Compound; Space group; Method; Remark; Maximum zone-center phonon frequency (no LO-TO splitting) [cm^-1]
ordered Al0.8Ga0.2N; R3m; PET-MAD-S 1.6+D3(BJ) (machine-learned potential); without LO-TO splitting; 857